r2SCAN run on Zr3CrSe6 (R-3, no. 148), Bi on the Zr site (Bi_Zr) (site 2 of 2), 1 of 9 replaced finished: length of lattice vector a = 6.606 Å, cell parameter along the c axis = 19.16 Å, avg. dopant–NN distance (6 neighbors) = 2.886 Å, relative change in mean atomic volume = 3.479 %
HSE06 run on CuC4N2H4Cl2, Cd on the Cu site (Cd_Cu) in a sheet, 1 of 4 replaced finished: length of lattice vector a = 3.833 Å, b = 7.017 Å, distance between the outermost atomic planes = 4.101 Å, avg. dopant–NN distance (2 neighbors) = 2.324 Å, relative variation of the area per atom = 1.975 %
r2SCAN run on Sr6RhGa2 (P-62m, no. 189) finished: length of lattice vector a = 8.927 Å, cell parameter along the c axis = 4.453 Å, mass per unit volume = 4.150 g/cm³, mean NN distance = 3.310 Å, minimum nearest-neighbour distance = 3.099 Å
r2SCAN run on La5Pb3S (P6_3/mcm, no. 193) finished: length of lattice vector a = 9.667 Å, cell parameter along the c axis = 7.156 Å
r2SCAN run on Al4P2AsSb (I-4, no. 82) finished: length of lattice vector a = 5.702 Å, cell parameter along the c axis = 11.35 Å
r2SCAN+rVV10 run on GeSb4STe6 (P-3m1, no. 164), Bi on the Sb site (Bi_Sb) (next to 6 Te), 1 of 12 replaced finished: length of lattice vector a = 4.228 Å, cell parameter along the c axis = 23.55 Å, avg. dopant–NN distance (6 neighbors) = 3.133 Å, relative change in mean atomic volume = 0.533 %
r2SCAN run on KMg2Cd2As3 (R-3m, no. 166) finished: length of lattice vector a = 4.447 Å, cell parameter along the c axis = 35.95 Å
r2SCAN run on Zr3TiN (R-3m, no. 166), Fe on the Ti site (Fe_Ti), 1 of 7 replaced finished: length of lattice vector a = 6.351 Å, cell parameter along the c axis = 7.780 Å, avg. dopant–NN distance (12 neighbors) = 3.154 Å, relative change in mean atomic volume = -0.318 %